CdMnS₂ [R3m, no. 160], (112̄0) surface plane, 4.1-Å-thick slab / PBE (remark: not the ground state) / E_surf: 0.33 J m⁻²
Fe5Ni2 [C2/m], (100) surface, 8.2 Å film / PBEsol / E_surf: 2.67 J m⁻²
β-HgS [F4̄3m, no. 216], (110) surface plane, 10.4-Å-thick slab / PW91 (remark: doubtful: it includes the strain energy of another functional's geometry) / E_surf: 0.20 J m⁻²
LaTe2 [Pma2], (100) surface, 15.8 Å film / BLYP (remark: doubtful: it includes the strain energy of another functional's geometry) / E_surf: 0.33 J m⁻²
GeSiCSn [R3m], (11-20) surface, 9.3 Å film / PBEsol / E_surf: 1.19 J m⁻²
WC-type NTa, (112̄0) surface plane, 13.2-Å-thick slab / r²SCAN / E_surf: 3.47 J m⁻²
bcc Au, (111) surface plane, 9.4-Å-thick slab / PBEsol / E_surf: 1.27 J m⁻² [observed: Au (Fm-3m): mean surface energy 1.4 J/m² (solid-vapor)]
Br₂Na₄O [I4/mmm, no. 139], (001) surface plane, 21.8-Å-thick slab / LDA / E_surf: 0.22 J m⁻²
ilmenite CdO₃Ti, (101̄1) surface plane, 17.4-Å-thick slab / r²SCAN / E_surf: 1.20 J m⁻²
2H-SeZn, (112̄0) surface plane, 4.0-Å-thick slab / PET-OMat-S (machine-learned potential) / E_surf: 0.22 J m⁻² [observed: SeZn (F-43m): surface energy 0.6 J/m² ((110) face, fracture energy, fracture experiments)]
AlN₂Y [P3m1, no. 156], (112̄0) surface plane, 6.9-Å-thick slab / PBE (remark: doubtful: it includes the strain energy of another functional's geometry) / E_surf: 0.72 J m⁻²
Bi₂O₂S [I4/mmm, no. 139], (101) surface plane, 3.6-Å-thick slab / r²SCAN+D3(BJ) (remark: doubtful: it includes the strain energy of another functional's geometry) / E_surf: 0.54 J m⁻²
GaInSb₂ [P3m1, no. 156], (112̄0) surface plane, 8.9-Å-thick slab / PET-OMAD-S (machine-learned potential) / E_surf: 0.39 J m⁻²
InGa3As4 [Cm], (010) surface, 4.1 Å film / PBE / E_surf: 0.36 J m⁻²
K₂O₇Zn₆ [P4₂/mnm, no. 136], (110) surface plane, 7.7-Å-thick slab / PBEsol+D3 / E_surf: 1.49 J m⁻²
HfSi₄V [Amm2, no. 38], (010) surface plane, 3.6-Å-thick slab / r²SCAN / E_surf: 2.01 J m⁻²
F₆Rb₂Sn [P3̄m1, no. 164], (101̄0) surface plane, 16.1-Å-thick slab / PET-MAD-S 1.6 (machine-learned potential) / E_surf: 0.25 J m⁻²
HfZr [P6̄m2, no. 187], (112̄0) surface plane, 9.5-Å-thick slab / AM05 / E_surf: 2.05 J m⁻²
BN [F-43m], (110) surface, 3.8 Å film / PBEsol (remark: doubtful: it includes the strain energy of another functional's geometry) / E_surf: 3.39 J m⁻²
B₄Co₂Mo [Immm, no. 71], (001) surface plane, 6.2-Å-thick slab / MACE-MPA-0 (machine-learned potential) / E_surf: 2.46 J m⁻²
beta-MoSi₂, (0001) surface plane, 4.4-Å-thick slab / PET-MAD-S 1.6 (machine-learned potential) / E_surf: 2.03 J m⁻²
CaLa₅ [C2/m, no. 12], (010) surface plane, 3.8-Å-thick slab / PBEsol / E_surf: 1.12 J m⁻²
MgNi₂Sn [Fm3̄m, no. 225], (110) surface plane, 10.8-Å-thick slab / SevenNet-0 (machine-learned potential) / E_surf: 0.83 J m⁻²
Ta2NbC3 [Immm], (001) surface, 9.5 Å film / PBE / E_surf: 3.27 J m⁻²